Task: estimate the PET-OMat-S (machine-learned potential) result for ZrRbBr₃ [P6₃/mmc].
Answer: bulk elastic modulus 17 GPa